DFT results

1. Tl₂Ga₂SeTe₃ in Pma2: SCAN (remark: doubtful: it includes the strain energy of another functional's geometry) E_form -0.41 eV/atom
2. Cd3S2Se in C2: PBE+D3(BJ) E_form -0.57 eV/atom
3. ZrZnSi in P-62m: TPSS (remark: doubtful: it includes the strain energy of another functional's geometry) E_form -0.56 eV/atom
4. Nb₃CoPd₂Ge₃ in Amm2: optB88-vdW (remark: doubtful: it includes the strain energy of another functional's geometry) E_form -0.40 eV/atom
5. InPb2BiO6 in Fm-3m: BLYP (remark: doubtful: it includes the strain energy of another functional's geometry) E_form -0.93 eV/atom
6. Ge₄SSeTe₂ in Pm: rSCAN (remark: doubtful: it includes the strain energy of another functional's geometry) E_form -0.08 eV/atom
7. TiFeTe₄ in P2/m: BLYP (remark: not the ground state; doubtful: it includes the strain energy of another functional's geometry) E_form -0.19 eV/atom
8. CuScF₄ in R-3m: SevenNet-0 (machine-learned potential) E_form -2.77 eV/atom